Computed values

formula & symmetry & system & method & remark & magnetic moment [μ_B/atom] \\
\hline
Co5 Ti1 & F-43m & - & vdW-DF-cx+SOC & doubtful & 1.07 \\
Ge1 Ni1 Pr1 Rh1 Sb1 & P4/nmm & on the lattice of PrRhNiSnSb & PBEsol+SOC & - & 0.45 \\